Calculations on a Si atom (bonded to 4 O at 1.61 to 1.66 Å; bonded to the added O; 1.7 Å into the amorphous SiO2 from the interface) at interstitial O (charge -2; 0.4 Å into the amorphous SiO2 from the interface) in a stack of amorphous Al2O3 on amorphous SiO2 with PBEsol ΔSCF on HSE06 geometries (remark: atoms' shifts narrowly missed their lab check; one small model of the interface; includes a wider rearrangement of the stack; atoms move off their sites; a lower structure may be missing; the frozen core made Si's shifts 12% too large in test molecules) yield a Si 2p core-level shift relative to the same atom in the defect-free structure of -0.76 eV, a Si 2p initial-state shift referenced to the same atom without the defect of -0.73 eV and a contribution of final-state screening to the silicon 2p XPS shift compared with the same atom without the defect of -0.03 eV.
With HSE06 ΔSCF, we obtain for a Si atom (bonded to 3 O at 1.66 to 1.71 Å and 1 Si at 2.48 Å; 1.3 Å from the defect's centre; 5.4 Å into the amorphous SiO2 from the interface) at an O vacancy (charge 0; 5.4 Å into the amorphous SiO2 from the interface) in a stack of SiO2 on a 4H-SiC(1-100) substrate (remark: atoms' shifts narrowly missed their lab check; one small model of the interface; the frozen core made Si's shifts 12% too large in test molecules) a Si 2p core-level shift relative to the same atom in the defect-free structure of -0.74 eV.
Calculations on a Si atom (bonded to 3 Si at 2.35 to 2.45 Å; 0.0 Å from the defect's centre; 0.5 Å into the Si from the interface) at a Si dangling bond (backed by three Si) (charge -1; 0.5 Å into the Si from the interface) in a stack of SiO2 on (001) silicon with r2SCAN ΔSCF on HSE06 geometries (remark: atoms' shifts narrowly missed their lab check; one small model of the interface; the frozen core made Si's shifts 12% too large in test molecules) yield a Si 2p core-level shift relative to the same atom in the defect-free structure of -1.50 eV.
With r2SCAN ΔSCF on HSE06 geometries, we obtain for a Si atom (bonded to 4 O at 1.57 to 1.79 Å; 3.3 Å from the defect's centre; 3.6 Å into the amorphous SiO2 from the interface) at an O vacancy (charge +2; 1.3 Å into the amorphous SiO2 from the interface) in a stack of a-SiO2/β-Ga2O3(-201) (remark: atoms' shifts narrowly missed their lab check; one small model of the interface; includes a wider rearrangement of the stack; atoms move off their sites; the frozen core made Si's shifts 12% too large in test molecules) a core-level shift (CLS) of Si 2p from its mean binding energy inside the pristine (defect-free) amorphous SiO2 of 1.33 eV.